First-principles data

wurtzite CdSe in P6$_3$mc, W$_{Cd}$ center / DD-RSH-CAM / zero phonon line (hole capture at charge +1) 1.47 eV
gaseous YMe2(OH), name: hydroxodimethylyttrium / CCSD(T)//ωB97X-D3(BJ) (remark: not checked against measurements) / vertical ionization energy 8.46 eV / adiabatic ionization energy 7.77 eV / vertical electron affinity 0.47 eV / adiabatic electron affinity 0.72 eV / anion vertical detachment energy 0.82 eV
the aqueous reaction H2O + Ge(OH)3(OGe(OH)3) → Ge(OH)4 + Ge(OH)4, undissociated molecules at 1 mol/L in pure water, no explicit solvent / DLPNO-CCSD(T)/CBS//B3LYP-D4 plus ωB97M-V/SMD solvation (remark: checked against only a few measurements) / Gibbs energy of reaction at 25 °C -6.5 kJ/mol
Ge in Fd$\bar{3}$m, lattice Ge atom given an initial recoil energy, PKA bonded to 4 Ge, 144-atom supercell, T = 0 K, recoil about 3° off [$\bar{1}$$\bar{1}$$\bar{1}$] and 69° from the direction to a bonded neighbor, impact parameter 2.1 Å with the Ge atom 4.2 Å ahead, single trajectory at a PKA energy of 9.95 eV / HSE06 on r²SCAN geometries (remark: not checked against measurements) / potential energy over the perfect crystal's (at the trajectory's highest frame) 9.03 eV